PET-OMat-S+D3(BJ) (machine-learned potential) gives monoclinic Sn3Zr2Se10 (C2/m) a formation energy from the elements of -0.74 eV/atom.

HSE06 predicts that rhombohedral SnPbO3 (R3c) has a formation energy from the elements of -1.42 eV/atom.

PBEsol gives tetragonal Co2GdB2C (I4/mmm) a formation energy from the elements of -0.48 eV/atom.

PBEsol gives CdZn2S2Te (Imm2) a formation energy from the elements of -0.60 eV/atom.

MACE-MPA-0 (machine-learned potential) predicts that Ti3NiAl6 (Amm2) has a formation energy from the elements of -0.32 eV/atom.

PBEsol gives cubic GaOsNbMg (F-43m) a formation energy from the elements of -0.20 eV/atom.

HSE06 gives Cr4AgZnSe8 (F-43m) (remark: doubtful: it includes the strain energy of another functional's geometry) a formation energy from the elements of -0.77 eV/atom.

r²SCAN-L predicts that monoclinic CuLaSrTe3 (P2_1/m) (remark: doubtful: it includes the strain energy of another functional's geometry) has a formation energy from the elements of -1.40 eV/atom.

PET-OMat-S (machine-learned potential) gives Cs4Mg2Cd2SbAs3 (Fmm2) a formation energy from the elements of -0.52 eV/atom.

BEEF-vdW predicts that NaCa3Ta4N8 (R-3m) (remark: doubtful: it includes the strain energy of another functional's geometry) has a formation energy from the elements of -1.12 eV/atom.

PET-OMat-S+D3(BJ) (machine-learned potential) predicts that monoclinic PtSn2Se4S2 (C2/m) (remark: doubtful: it relaxed to a cell whose proportions differ from the given one's by over 8%) has a formation energy from the elements of -0.42 eV/atom.

HSE06 gives orthorhombic Ge2Si7C (Imm2) a formation energy from the elements of 0.22 eV/atom.

HSE06 predicts that LuPd2Au2 (C2/m) (remark: doubtful: it includes the strain energy of another functional's geometry) has a formation energy from the elements of -0.75 eV/atom.

PBEsol+D3 gives a two-dimensional (2D) nanosheet of orthorhombic ordered GaTe0.5Se0.5 (Pnma) (1 layer) a formation energy from the elements of -0.36 eV/atom.

r2SCAN predicts that monoclinic Ga7Zr3 (C2/m) has a formation energy from the elements of -0.56 eV/atom.

r²SCAN+D3(BJ) predicts that monoclinic Al2Ga3NP4 (Cm) (remark: doubtful: it includes the strain energy of another functional's geometry) has a formation energy from the elements of -0.56 eV/atom.

rVV10 gives monoclinic NiMnS4 (C2/m) a formation energy from the elements of -0.52 eV/atom.

HSE06 predicts that tetragonal AlMg2NaSe4 (I-42m) has a formation energy from the elements of -1.29 eV/atom.

PET-OMat-S+D3(BJ) (machine-learned potential) gives a two-dimensional (2D) nanosheet of rhombohedral Th2S2SeH2 (R-3m) (1 layer) a formation energy from the elements of -1.48 eV/atom.

HSE06 predicts that orthorhombic Al3Cu3IrCo2 (Fmm2) (remark: doubtful: it includes the strain energy of another functional's geometry) has a formation energy from the elements of -0.21 eV/atom.

HSE06 predicts that hexagonal RhLa2As2 (P6_3/mmc) (remark: doubtful: it includes the strain energy of another functional's geometry) has a formation energy from the elements of -1.50 eV/atom.

HSE06 predicts that monoclinic CoRu5Nb4 (C2/m) (remark: doubtful: it includes the strain energy of another functional's geometry) has a formation energy from the elements of -0.30 eV/atom.

HSE06 predicts that CaPdAgZn (R3m) (remark: doubtful: it includes the strain energy of another functional's geometry) has a formation energy from the elements of -0.47 eV/atom.

LDA predicts that tetragonal AlIn2Sc5 (I4/mmm) (remark: doubtful: it includes the strain energy of another functional's geometry) has a formation energy from the elements of -0.36 eV/atom.